Simulation summary

When V₃S₂ (I4/mmm) (at 6 GPa) is calculated with BEEF-vdW, the computed electronic band gap is 0.00 eV.